DFT-r2SCAN gives Al2ZnSi2 [C2/m, No. 12] a density of 3.34 g/cm³, an energy above competing phases of 47 meV/atom, a cohesive energy of 3.55 eV/atom and a states at Fermi level of 0.21 per eV per atom. r²SCAN+rVV10 gives HfZn4N4 [C2/c, No. 15] a density of 7.11 g/cm³, an energy above competing phases of 24 meV/atom and a cohesive energy of 4.18 eV/atom. DFT-r2SCAN predicts that Sr4SiSe2 [Pmmn, No. 59] has a density of 3.77 g/cm³, a cohesive energy of 3.90 eV/atom and a states at Fermi level of 0.30 per eV per atom. r²SCAN+rVV10 predicts that Bi2Sc4Se9 [C2/m] has a density of 5.38 g/cm³ and a cohesive energy of 4.49 eV/atom. r²SCAN+rVV10 predicts that MoGaSbSe5 [P-1, No. 2] (non-spin-polarized) has a density of 5.70 g/cm³ and a cohesive energy of 3.73 eV/atom. r²SCAN+U predicts that MoBaO3 [P4/mmm, No. 123] has a density of 6.89 g/cm³, an energy above competing phases of 20 meV/atom and a states at Fermi level of 0.14 per eV per atom. As measured, MoBaO3 (perovskite type, Pm-3m) has a density of 7.079 g/cm³ (X-ray cell volume). DFT-r2SCAN gives Al5InMn3 [P4/nmm, No. 129] a density of 4.93 g/cm³, an energy above competing phases of 45 meV/atom and a states at Fermi level of 0.38 per eV per atom. DFT-r2SCAN predicts that Ti3Mn2N5 [P4/nmm, No. 129] has a density of 5.48 g/cm³, an energy above competing phases of 28 meV/atom, a cohesive energy of 5.82 eV/atom and a states at Fermi level of 0.34 per eV per atom. DFT-r2SCAN predicts that CaBeC2O6 [Pc, No. 7] has a density of 2.29 g/cm³, an energy above competing phases of 28 meV/atom and a cohesive energy of 6.01 eV/atom. r²SCAN+rVV10 predicts that AlNi4PSe4 [P3m1, No. 156] has a density of 5.77 g/cm³, an energy above competing phases of 72 meV/atom and a cohesive energy of 4.28 eV/atom. r²SCAN+rVV10 gives VSn2O4F [P21/c, No. 14] a density of 5.80 g/cm³ and an energy above competing phases of 43 meV/atom. DFT-r2SCAN predicts that MgSiP2 [P41212, No. 92] has a density of 2.20 g/cm³, an energy above competing phases of 71 meV/atom and a cohesive energy of 3.75 eV/atom. As measured, MgSiP2 (chalcopyrite, I-42d) has a density of 2.29 g/cm³ (from lattice constants). DFT-r2SCAN predicts that W3In2N6 [P63/mcm, No. 193] has a density of 11.41 g/cm³, a cohesive energy of 5.56 eV/atom and a states at Fermi level of 0.056 per eV per atom. DFT-r2SCAN predicts that Pd6VHf [Fm-3m, No. 225] has a density of 11.82 g/cm³, an energy above competing phases of 4 meV/atom, a cohesive energy of 5.03 eV/atom and a states at Fermi level of 0.36 per eV per atom. r²SCAN+U predicts that In2FeCuO5 [P-6m2, No. 187] has a density of 6.24 g/cm³ and an energy above competing phases of 11 meV/atom. DFT-r2SCAN gives Re2Mo2ScC4 [P-3m1, No. 164] a density of 11.02 g/cm³, an energy above competing phases of 26 meV/atom, a cohesive energy of 6.97 eV/atom and a states at Fermi level of 0.26 per eV per atom. DFT-r2SCAN predicts that Ta7Zr2Sc2C9 [P-1, No. 2] has a density of 10.75 g/cm³, an energy above competing phases of 27 meV/atom, a cohesive energy of 7.98 eV/atom and a states at Fermi level of 0.32 per eV per atom. DFT-r2SCAN predicts that BaZn2S3 [Pca21] has a density of 4.16 g/cm³, an energy above competing phases of 35 meV/atom and a cohesive energy of 3.74 eV/atom. DFT-r2SCAN gives Cr6C [C2/m] a density of 6.49 g/cm³, an energy above competing phases of 129 meV/atom, a cohesive energy of 3.95 eV/atom and a states at Fermi level of 0.24 per eV per atom. DFT-r2SCAN gives AlMgBa2N3 [P-1, No. 2] a density of 5.06 g/cm³ and a cohesive energy of 4.39 eV/atom. DFT-r2SCAN gives ScMgSbO5 [P21/c, No. 14] a density of 5.18 g/cm³, an energy above competing phases of 17 meV/atom and a cohesive energy of 5.48 eV/atom. DFT-r2SCAN predicts that MoZn3O6 [P31m, No. 157] has a density of 5.10 g/cm³ and a cohesive energy of 4.37 eV/atom. DFT-r2SCAN predicts that Co5Ge [R32, No. 155] has a density of 9.18 g/cm³, an energy above competing phases of 70 meV/atom, a cohesive energy of 4.55 eV/atom and a states at Fermi level of 0.96 per eV per atom. DFT-r2SCAN gives α-Al2O3 [R-3c, No. 167] a density of 3.99 g/cm³ and a cohesive energy of 6.45 eV/atom. Measurements on it find a density of 4 g/cm³ (hexagonal) and a cohesive energy of 731 kcal/mol (corundum).